Q: What does r²SCAN+rVV10 with HSE06 band edges give for ZrH2(101) on top of CaGeN2(110) (remark: this method failed a lab check: a barrier's change between two metals on one substrate)?
A: The electron barrier is 2.07 eV and the hole barrier is 1.94 eV.

Task: estimate the r²SCAN+rVV10 with HSE06 band edges result for monolayer WSi2N4 on TiS2 (remark: this method failed a lab check: a barrier's change between two contacts, against spectra).
Answer: electron barrier 2.347 eV and hole barrier 0.347 eV

Task: estimate the r²SCAN with hybrid band edges result for amorphous Sc0.6Zr0.4O1.24N0.31 on GaN (remark: a learned potential made the glass; this method failed a lab check: barrier for electrons).
Answer: electron barrier 1.164 eV

Task: estimate the r²SCAN with HSE06 band edges result for Sc3In on β-Ga2O3(001) (remark: this method failed its lab check).
Answer: electron barrier -0.03 eV and hole barrier 4.21 eV

Task: estimate the r²SCAN with HSE06 band edges result for Au on c-BN(110) (remark: this method failed its lab check).
Answer: electron barrier 2.54 eV and hole barrier 3.24 eV

Task: estimate the r²SCAN+rVV10 with HSE06 band edges result for Ni3Se2(01-12) on top of AlF3(10-14) (remark: this method failed a lab check: a barrier's change between two metals on one substrate).
Answer: electron barrier 3.50 eV and hole barrier 7.25 eV

Task: estimate the r²SCAN with HSE06 band edges result for ZrRu on F-terminated diamond(111) (remark: this method failed its lab check).
Answer: electron barrier 0.92 eV and hole barrier 4.37 eV

Task: estimate the r²SCAN with HSE06 band edges result for HfSi2 on Si(111), with interfacial P (remark: this method failed its lab check).
Answer: electron barrier 0.41 eV and hole barrier 0.71 eV

Q: What does r²SCAN with HSE06 band edges give for TiSi on Si(111), with segregated Hf (remark: this method failed its lab check)?
A: The electron barrier is 0.42 eV and the hole barrier is 0.70 eV.

Q: What does r²SCAN+rVV10 with HSE06 band edges give for NiAs(10-11) on top of SrNiF6(11-20) (remark: this method failed a lab check: a barrier's change between two metals on one substrate)?
A: The electron barrier is 0.55 eV and the hole barrier is 3.28 eV.

Task: estimate the r²SCAN with HSE06 band edges result for ZrW2 on BeTe(001) (remark: this method failed its lab check).
Answer: electron barrier 1.61 eV and hole barrier 0.80 eV

Q: What does r²SCAN with HSE06 band edges give for Ti2AlC on InAlAs2(001) (remark: this method failed a lab check: a barrier's change between two contacts on one III–V crystal; this method failed a lab check: a barrier's change between two nitrides or other such compounds on Si or Ge)?
A: The electron barrier is 0.36 eV and the hole barrier is 1.00 eV.